- low-density amorphous InGaZnO4 (4.75 g/cm³), O atom (of a hydroxyl; neighbours Zn at 1.90 Å (which has 4 O), In at 2.12 Å (5 O); H at 0.992 Å; 0.99 Å from the defect) at interstitial H (charge -1; as a hydroxyl; nearest metals Zn at 2.5 Å, In at 2.7 Å, In at 2.7 Å, Ga at 2.9 Å and Ga at 3.6 Å): LAK on r²SCAN geometries (remark: such values missed their lab check; a learned potential made the glass; it may ionize in a larger cell; metals trap two of the electrons, and in HSE06 such forms are almost never as stable as charge +1) ¹⁷O quadrupole coupling constant (C_Q) 6.06 MHz, electric-field-gradient (EFG) asymmetry η 0.80